First-principles data

Crystal; Symmetry; Case; Theory; Result
TeSe₂; R3̄m, rhombohedral; uniaxial [11̄00] strain of +1%; optPBE-vdW; "energy relative to the unstrained cell 0.509 meV/atom; uniaxial stress, positive in tension 0.581 GPa"
RuO₂ (ruthenium(IV) oxide); P4₂/mnm, tetragonal; under +1.8% shear between [110] and [001]; GFN1-xTB (tight binding); "energy relative to the unstrained cell 0.801 meV/atom; shear stress 1.328 GPa"
cubic sodium antimonide; -; uniaxial [001] strain of -1%; DFT-LDA; "energy relative to the unstrained cell 0.095 meV/atom; uniaxial stress, positive in tension -0.103 GPa"
ordered Cd₀.₅Hg₀.₂₅Zn₀.₂₅S; R3m, rhombohedral; under uniaxial strain of +3% in the [11̄00] direction, other dimensions fixed; Stillinger-Weber (force field); "energy relative to the unstrained cell 8.011 meV/atom; uniaxial stress, positive in tension 3.572 GPa"